First-principles data

With r²SCAN+rVV10, Reuss's bound at 300 K, we obtain for Ca5Ga2Sb6 (space group Pbam) a BR (300 K, r2SCAN) of 41.6 GPa. Experimentally, it has a bulk modulus of 40.9 GPa (speed of sound). With r²SCAN, Reuss's bound at 300 K, we obtain for Hf3Ni3Sb4 (space group I-43d) a BR (300 K, r2SCAN) of 128.9 GPa. Calculations on α-alumina with r²SCAN, Reuss's bound at 300 K yield a BR (300 K, r2SCAN) of 246.8 GPa. As measured, it has a bulk modulus of 251 GPa (trigonal, polycrystal, 293 K). Calculations on Hf3BN2 (space group Immm) with r²SCAN, Reuss's bound at 300 K yield a BR (300 K, r2SCAN) of 232.4 GPa. With r²SCAN, Reuss's bound at 300 K, we obtain for sinoite (disilicon dinitride oxide) a BR (300 K, r2SCAN) of 140.5 GPa. Calculations on Hg3BeSe4 (space group I-42m) with r²SCAN, Reuss's bound at 300 K yield a BR (300 K, r2SCAN) of 54.5 GPa. Calculations on Sc3NiSi3 (space group C2/m) with r²SCAN, Reuss's bound at 300 K yield a BR (300 K, r2SCAN) of 113.6 GPa. With r²SCAN, Reuss's bound at 300 K, we obtain for CuAg8 (space group I4/mmm) a BR (300 K, r2SCAN) of 97.3 GPa. With r²SCAN, Reuss's bound at 300 K, we obtain for SrLaMnNbO6 (space group Pc) a BR (300 K, r2SCAN) of 140.9 GPa. With r²SCAN, Reuss's bound at 300 K, we obtain for Hf3Zr5N8 (space group P-6m2) a BR (300 K, r2SCAN) of 257.3 GPa. With r²SCAN, Reuss's bound at 300 K, we obtain for YMgCo2Ni2 (space group Imm2) a BR (300 K, r2SCAN) of 113.7 GPa. With r²SCAN, Reuss's bound at 300 K, we obtain for Cu2MgSiSe4 (space group Pmn2_1) a BR (300 K, r2SCAN) of 62.4 GPa.